calcium nickel nitride in P42/mmc by r²SCAN => r2SCAN phonon-limited TCR at room temperature 0.45 % per K, electron–phonon resistivity ρe-ph at room temperature times mass density 18.4 μΩ cm g/cm³
bismuth gallium oxide BiGaO3 in Pc by DD-r2SCANH with spin-orbit coupling => calculated energy gap 3.9 eV
CsTl4Pb3 in R-3m by r²SCAN => volume per atom 36 A^3/atom
tin(II) tungstate in P2/c by r2SCAN with independent particles and HSE06's gap, where absorption reaches 1 per μm (remark: by direct transitions alone, 0.07 eV above the indirect gap) => threshold energy hν for an absorption coefficient of 1 per micron 3.17 eV
Ca2Pt in Fm-3m by r²SCAN => E_form -0.8 eV atom⁻¹
Ba2InTaO6 in Fm-3m by r2SCAN, of the electrons alone, at long wavelengths => optical refractive index 2.084, optical birefringence 0.000
RhSi in Pm-3m, wavelength: 633, thickness: 10 by GGA-PBEsol => chroma √(a*² + b*²) 6, solar absorptance of a flat surface 39 %, light transmittance τv for a 10-nm-thick layer 38 %, spectral width of the hyperbolic region 0.00 eV
lutetium zinc nitride LuZn3N3 in P63/mmc by HSE => net magnetization 0.0 μ_B/atom
LaPtSi in I41md by r2SCAN+rVV10 => E_form -1.2 eV atom⁻¹
intermetallic LiScPt in F-43m by GGA-PBE => D_calc 6.83 g/cm³, decomposition energy (negative if stable) 144 meV/atom, cohesive energy Ec 4.42 eV atom⁻¹, electronic density of states at the Fermi level N(EF) 0.34 per eV per atom
RbWB3O8 in P1 by r²SCAN => E_form -2.5 eV atom⁻¹
NaMgCoH6 in F-43m by r²SCAN => D_calc 2.64 g/cm³, decomposition energy (negative if stable) -21 meV/atom, cohesive energy Ec 2.69 eV atom⁻¹
europium tin chloride EuSnCl4 in P4/mmm by r2SCAN+rVV10 (remark: the magnetic order is undecided) => maximum on-site magnetic moment 6.87 μ_B, magnetization 0.50 T, absolute spin polarisation at the Fermi level 84 %, energy of the lowest non-ferromagnetic order relative to the ferromagnetic state 0.0 meV per magnetic atom
lithium cerium iodide Li2CeI6 in P-31m by the Bethe-Salpeter equation (on r2SCAN's bands) => first bright exciton's total oscillator strength 0.31 per nm³, singlet–triplet exchange splitting of the lowest exciton 20.0 meV, BSE-calculated electron–hole binding energy of the lowest-lying spin-singlet exciton 0.762 eV, energy offset ΔE of the lowest optically bright exciton from the lowest singlet state 225 meV
intermetallic ZrCu2Be3 in P6/mmm by phonons alone in PBEsol, at 300 K => 300 K mean free path of conduction electrons 8.9 nm
Zn4Ge3Mo3O16 in Pmn21 by r2SCANh => volume per atom 11 A^3/atom
Zn2GaSbN4 in I-4 by a learned potential, on a structure that the potential relaxed and DFT didn't => equilibrium volume V0 from ML force field relaxation only (no DFT relaxation) 12.41 A^3/atom, MLIP formation energy (MLIP-relaxed structure, no DFT relaxation) -0.158 eV atom⁻¹, MLIP energy above competing phases (MLIP-relaxed structure, no DFT relaxation) 55 meV/atom
NaAlSi2C3 in P63/mmc by r2SCAN+rVV10 => D_calc 2.97 g/cm³, decomposition energy (negative if stable) 157 meV/atom, cohesive energy Ec 5.46 eV atom⁻¹
ZnAl in P63/mmc by r²SCAN => spectral width of the hyperbolic region 0.00 eV, chroma √(a*² + b*²) 1, CIELAB L* 95, a* (CIE 1976 L*a*b*) 0.00, color coordinate b* -1, lowest principal plasma energy 8.95 eV
chromic sulfide in R-3c by r2SCAN+rVV10 => mh* along the heaviest direction 1.12 m_0, energy separation between the highest and second-highest valence bands at the VBM k-point 0.36 eV, minimum CB to CB+1 separation ΔE_min around the CBM 0.00 eV, smallest separation ΔE_min to the next band for near-edge hole states 0.28 eV
Rb2Na3Nb5O15 in R3c by r2SCAN+rVV10 (remark: without LO-TO splitting) => maximum zone-center phonon frequency (no LO-TO splitting) 915 1/cm
Ni2SbTe2 in R3m by r2SCAN+rVV10 => D_calc 7.70 g/cm³, cohesive energy Ec 3.80 eV atom⁻¹, electronic density of states at the Fermi level N(EF) 0.464 per eV per atom
lithium beryllium fluoride LiBe2F5 in P21 by r2SCAN+rVV10 => static εr 4
Ba6SnN2Te in P-6m2 by r2SCAN+rVV10 => E_form -1.1 eV atom⁻¹
nickel hydride Ni2H in R-3m by r²SCAN => frequency of the lowest-lying optical mode 52 1/cm, ω_max(Γ) without LO-TO splitting 1419 1/cm, H vibrational wavenumber (in phase with its own images) 1207 1/cm
CsAsH2 in Cmcm by r2SCAN+rVV10 => E_form -0.3 eV atom⁻¹
Ga2AsSeBr in Pmn21 by HSE => volume per atom 28 A^3/atom
YSeS in P4/nmm, wavelength: 633, thickness: 10 by GGA-PBEsol => lowest principal plasma energy 1.12 eV, width of the transparency window above the lowest plasmon 0.00 eV, optical reflectance for 633 nm light 62 %, LSPR quality factor −ε′/ε″ (λ = 633 nm) 0.00, CIELAB L* 70, a* (CIE 1976 L*a*b*) 17
uranium zirconium tin antimonide U2Zr3SnSb3 in P63/mcm by r²SCAN => net magnetization 0.0 μ_B/atom
dipotassium peroxide in Cmce by HSE => high-frequency dielectric constant 2.31, minimum optical phonon frequency at q = 0 86 1/cm, maximum phonon frequency ω_max at Γ (with NAC) 894 1/cm
MoSiP in C2/m by r²SCAN => D_calc 5.67 g/cm³, decomposition energy (negative if stable) 161 meV/atom, cohesive energy Ec 4.91 eV atom⁻¹, electronic density of states at the Fermi level N(EF) 0.20 per eV per atom
Sr2O(CO3) in Amm2 by r²SCAN => net magnetization 0.0 μ_B/atom